Computed values

- Cs₂O₆PuRb₃ (#12): r²SCAN+U nearest neighbours (Pu–O) 2.02 Å, nearest neighbours (Rb–O) 2.77 Å, nearest neighbours (Cs–O) 3.00 Å
- C₈H₈HgN₄S₂ (#43): r²SCAN+rVV10 nearest neighbours (C–H) 1.08 Å, nearest neighbours (C–N) 1.17 Å, nearest neighbours (C–S) 1.66 Å, nearest neighbours (Hg–S) 2.44 Å
- C₈H₉BrO₂ (#62): r²SCAN+rVV10 nearest neighbours (C–H) 1.08 Å, nearest neighbours (C–O) 1.35 Å, nearest neighbours (C–C) 1.38 Å, nearest neighbours (C–Br) 1.91 Å
- AuNb₄Te₈ (#166): r²SCAN+rVV10 nearest neighbours (Nb–Te) 2.80 Å, nearest neighbours (Au–Te) 2.91 Å